Computed values

MnNaSi$_2$O$_6$ pyroxene
functional: PBEsol
remark: doubtful
calculated widest gap near the Fermi level: 0.645 eV